Calculated properties

Si(100)-(2×1)-H phase with all dimers doubly occupied as H–Si–Si–H, band of the bend of SiH bonded to three Si (6 modes per cell) at the reacting site before the step Si-H* + Si(nPr)Cl3 → Si-Si(nPr)Cl2* + HCl, in-plane cell area of 1.2 nm² by r²SCAN+rVV10 (remark: not checked against measurements; this method's intensities are noisy on Si and Ge, and weak ones by twofold or more) -> infrared intensity (per cell, field normal to the surface) 0.5 km/mol
amorphous SiO2 with 4.1 OH per nm², band of the C-C stretch of CH bonded to two C and Hf (the higher in wavenumber of 2 such; 2 modes per cell) at the reacting site after the step O-H* + O-Hf(C5H5)(NMe2)2* → (O)2Hf(C5H5)(NMe2)* + HNMe2 (earlier: HfCp(NMe2)3 binds at O-H and loses NMe2 as HNMe2), 1.5 nm² cell by PBEsol (remark: not checked against measurements; one small patch, and a learned potential made the glass; the product may have lower forms; rough, from few k-points) -> infrared intensity (per cell, summed over both in-plane directions) 0.6 km/mol
(-111) facet of monoclinic HfO2 hydroxylated to 2.3 terminal and 2.3 bridging OH sites per nm², band of the skeletal bend at Hf bonded to seven O (mixed with the Hf-O stretch of O bonded to C and Hf; antisymmetric Hf-O stretch of O bonded to C and two Hf; one mode per cell) at the reacting site after the step O-H* + Hf(OMe)4 → O-Hf(OMe)3* + MeOH, in-plane cell area of 1.3 nm² by PBEsol (remark: not checked against measurements; the product may have lower forms; less sure, as it couples to atoms that were held) -> infrared intensity (per cell, field normal to the surface) 33 km/mol
Ge(100)-(2×1)-H phase with all dimers doubly occupied as H–Ge–Ge–H, band of the rock of CH3 bonded to C (mixed with the skeletal bend at N bonded to two C and Hf; skeletal bend at Hf bonded to Ge and three N; the 4th highest in wavenumber of 4 such; 2 modes per cell) at the reacting site after the step Ge-H* + Hf(NEtMe)4 → Ge-Hf(NEtMe)3* + HNEtMe, in-plane cell area of 1.3 nm² by r²SCAN+rVV10 (remark: not checked against measurements; this method's intensities are noisy on Si and Ge, and weak ones by twofold or more; the product may have lower forms) -> infrared intensity (per cell, field normal to the surface) 1.2 km/mol
fluorinated wurtzite ZnO(10-10), with 11.9 F per nm², band of the antisymmetric Zn-F stretch of F bonded to two Zn (mixed with the antisymmetric Zn-O stretch of O bonded to four Zn; the lower in wavenumber of 2 such; 4 modes per cell), in-plane cell area of 1.3 nm² by r²SCAN+rVV10 (remark: not checked against measurements; less sure, as it couples to atoms that were held) -> infrared intensity (per cell, field normal to the surface) 3.3 km/mol
(0001) surface of β-Si3N4 bearing 6.0 NH2 and 6.0 NH per square nanometer, band of the Si-N stretch of NH2 bonded to Si (mixed with the motion of the slab's own bonds; 3 modes per cell) at the reacting site before the step N-H* + MoCl5 → N-MoCl4* + HCl, in-plane cell area of 1.5 nm² by PBEsol (remark: not checked against measurements; rough, from few k-points) -> infrared intensity (per cell, summed over both in-plane directions) 150 km/mol
hydroxylated (0001) surface of α-Al2O3 at a bridging OH coverage of 15.3 nm⁻², band of the O-H stretch of OH bonded to two Al (one mode per cell) at the reacting site after the step O-H* + SiH3(NSi2H6) → O-SiH3* + disilazane, in-plane cell area of 1.4 nm² by PBEsol (remark: not checked against measurements; the product may have lower forms) -> infrared intensity (per cell, field normal to the surface) 61 km/mol
(10-10) surface of AlN with one NH2 group bonded to each outermost aluminum and one hydrogen atom to each outermost nitrogen, band of the bend of NH bonded to Al and Mo (mixed with the antisymmetric Mo-O stretch of O bonded to Mo; one mode per cell) at the reacting site after the step N-H* + MoO2Cl2 → N-MoO2Cl* + HCl, in-plane cell area of 0.9 nm² by r²SCAN+rVV10 (remark: not checked against measurements; the product may have lower forms) -> infrared intensity (per cell, field normal to the surface) 100 km/mol